Simulation summary

Q: What does DFT-r2SCAN give for cubic Cs2RbAlCl6 [Fm-3m]?
A: The formation energy is -2.1 eV/atom.

Task: estimate the r2SCAN+rVV10 result for tetragonal NaAcSb2Te [P4/nmm].
Answer: formation energy -1.1 eV/atom

Q: What does DFT-r2SCAN give for monoclinic NaNbMoO6 [Pc]?
A: The formation energy is -2.4 eV/atom.

Task: estimate the r2SCAN+D4 result for SbBr2 [C2/m].
Answer: formation energy -0.5 eV/atom

Q: What does DFT-r2SCAN give for TlCuSnS3 [Cmcm]?
A: The formation energy is -0.4 eV/atom.

Task: estimate the DFT-r2SCAN result for MgAgAl [Amm2].
Answer: formation energy -0.1 eV/atom

Q: What does DFT-r2SCAN give for cubic Nb3Re [Fm-3m]?
A: The formation energy is -0.2 eV/atom.

Q: What does optB86b-vdW give for orthorhombic BiBr2F [Cmc21]?
A: The formation energy is -1.3 eV/atom.

Q: What does DFT-r2SCAN give for KScH3 [Pm-3m]?
A: The formation energy is -0.3 eV/atom.

Task: estimate the DFT-r2SCAN result for Al4NbCN4 [P3m1].
Answer: formation energy -1.3 eV/atom

Q: What does DFT-r2SCAN give for RaBaPt2 [P-6m2]?
A: The formation energy is -0.8 eV/atom.

Q: What does BEEF-vdW give for rhombohedral Cs2Nb3TcO12 [R3m]?
A: The formation energy is -2.3 eV/atom.

Task: estimate the r2SCAN+D4 result for trigonal Sc3SbO6 [P-3].
Answer: formation energy -3.2 eV/atom

Task: estimate the r2SCAN+rVV10 result for orthorhombic LaPS4 [Pnnm].
Answer: formation energy -1.3 eV/atom

Q: What does HSE06+D3 give for monoclinic ZrICl3 [Pc]?
A: The formation energy is -1.8 eV/atom.

Task: estimate the DFT-HSE06 result for trigonal SrMgAsH [P3m1].
Answer: formation energy -0.9 eV/atom

Task: estimate the DFT-r2SCAN result for tetragonal Ti2Sb [I4/mmm].
Answer: formation energy -0.5 eV/atom

Q: What does DFT-r2SCAN give for rhombohedral K2Pb2Te3 [R3]?
A: The formation energy is -0.8 eV/atom.

Task: estimate the DFT-PBEsol result for LiGaAl [P-6m2].
Answer: formation energy -0.1 eV/atom

Q: What does DFT-r2SCAN give for SrAl2Si2O8 [P-3]?
A: The formation energy is -3.3 eV/atom.

Q: What does DFT-r2SCAN give for tetragonal KMn2AsS [I4mm]?
A: The formation energy is -0.9 eV/atom.

Task: estimate the DFT-PBE result for hexagonal ThIn2 [P6/mmm].
Answer: formation energy -0.3 eV/atom

Q: What does r2SCAN+rVV10 give for HoSb [Fm-3m]?
A: The formation energy is -1.4 eV/atom.

Task: estimate the DFT-r2SCAN result for BaTa2Se4 [Imm2].
Answer: formation energy -1.2 eV/atom